Calculations on an O vacancy near the interface of amorphous La2O3 on amorphous SiO2 (1.6 Å into the amorphous SiO2 from interface 1) with HSE (remark: one site in one model; a metastable level; a nearby site is lower; a lower state of another sort isn't counted; this method missed its lab check) yield a transition level above valence band of amorphous La2O3 (+1/0) of 0.70 eV. With HISS, we obtain for V_O defect in the interface region of a-La2O3 on a-HfO2 (5.4 Å from interface 1 in a-HfO2, coordinated by 3 Hf) (remark: one site in one model; a metastable level in HSE06; the glass itself may hold the carrier; the carrier is trapped on other atoms nearby; the same calculation in HSE06 missed its lab check) a transition level above valence band of amorphous La2O3 (0/-1) of 5.07 eV.